First-principles data

HfZrW2C4 (No. 12), neutral Zr-on-W antisite (Zr_{W}), supercell size: 32 atoms, reference: pure elements | PET-MAD-S 1.6 (machine-learned potential) | formation energy E_f: -2.20 eV
Sc3InAl4N8 (Pm), O substituting for N (site 3 of 8), 12.5% O | LDA | calculated largest gap near E_F: 1.295 eV | calculated energy gap between occupied and unoccupied states: 0.000 eV
LaFeF6 (No. 225), (001) facet, 12.8 Å thin film | EV93 (remark: doubtful) | electron work function: 5.95 eV
Cu3Zn (No. 221), (111) facet, 4.2 Å thin film | LDA (VWN) (remark: doubtful: the k-mesh, or the interpolation on it, may be too coarse) | average DOS within approximately ±0.2 eV of the Fermi level: 0.382 states/eV per atom
LaCo2 (No. 191), (11-20) facet, 9.7 Å thin film | PBEsol+DMFT | calculated energy gap: 0.00 eV
Mg2Zn3Ga4 (No. 69), Cu dopant on a Ga site (Cu_{Ga}), 1 of 16 replaced | PBEsol | average DOS within approximately ±0.4 eV of the Fermi level: 0.331 states/eV per atom
WC-type tantalum mononitride, vanadium dopant on a Ta site, 1 of 18 replaced | HSE06 | ΔE_sub: 0.19 eV
MnHgTe2 (No. 166), Ga dopant on a Hg site (Ga_{Hg}), 1 of 7 replaced | PBEsol | average DOS within approximately ±0.4 eV of the Fermi level: 0.511 states/eV per atom | electron spin polarization in an energy window around E_F: 4.29 % | total magnetization of the cell: 23.33 μ_B | largest on-site spin moment: 3.425 μ_B
CrRh2Sn (P4/mmm), Ru substituting for Rh, 1 in 16 | PBEsol | a-axis lattice constant: 4.109 Å | length of lattice vector c: 3.541 Å | average distance from the dopant site to its 12 nearest neighbors: 2.770 Å | volume change per atom: -0.112 %
Ca3Au4Zn2In2 (No. 164), neutral In-on-Zn antisite (In_{Zn}), supercell size: 33 atoms, reference: pure elements | HSE06 (remark: doubtful: it includes the strain energy of another functional's geometry) | formation energy E_f: -0.15 eV
fluorite-type PtAl2 (Fm-3m), Zn substituting for Pt, 25% Zn | r²SCAN | average DOS within approximately ±0.4 eV of the Fermi level: 0.341 states/eV per atom
CaScNi2Al4 (No. 38) | HISS | calculated energy gap: 0.00 eV
YGaAl2N4 (Pm), neutral N vacancy (next to 1 Al, 2 Ga and 1 Y), 32-atom cell | LDA (remark: doubtful: the moment doesn't fit the electron count, so bands are partly filled on this k-mesh) | calculated largest gap near E_F: 1.093 eV | calculated energy gap between occupied and unoccupied states: 0.000 eV
In2Al5P4Sb3 (Cm), neutral P vacancy (site 2 of 4), 70-atom cell | HSE06 | calculated largest gap near E_F: 0.907 eV | calculated energy gap between occupied and unoccupied states: 0.000 eV
LaY2AlO6 (Pmn21), Lu substituting for La, 1 in 4 | rMS-RPBEl (remark: doubtful: it includes the strain energy of another functional's geometry) | ΔE_sub: -0.27 eV
Ga2SeS (No. 8) | r2SCAN+D3(BJ) | avg. interlayer spacing: 7.936 Å
Mo2Zn (P-3m1), (10-10) surface, 19.1 Å film | LDA | average DOS within approximately ±0.2 eV of the Fermi level: 0.642 states/eV per atom
LiPtSn (F-43m) | SevenNet-l3i5 (machine-learned potential) | cell volume per atom: 19.9 Å³ per atom
La2PdCuO6, (11-20) slab, thickness ~8 Å, Se replacing the outermost O atoms | MGGAC (remark: doubtful: a missing or small moment may come from starting with too little spin, or none) | electron work function: 6.82 eV
Zr3Pt3ZnAl2 (No. 38), (010) facet, 18.3 Å thin film | r²SCAN | electron work function: 3.96 eV
In2BiTe (No. 63), (110) facet, 9.1 Å thin film | LDA (remark: doubtful) | electron work function: 4.63 eV
InNH5OF4 (P-1) | HSE06 | calculated largest gap near E_F: 7.109 eV | calculated energy gap between occupied and unoccupied states: 7.109 eV
SrPdAl3 (No. 107), (100) facet, 10.8 Å thin film | HSE06 (remark: doubtful: it includes the strain energy of another functional's geometry) | surface energy γ: 1.08 J m-2
LaYRuCu (No. 216), (110) facet, 12.2 Å thin film | r²SCAN | average nearest-neighbor distance: 2.826 Å | film thickness (nucleus to nucleus): 10.33 Å | shortest interatomic contact: 2.547 Å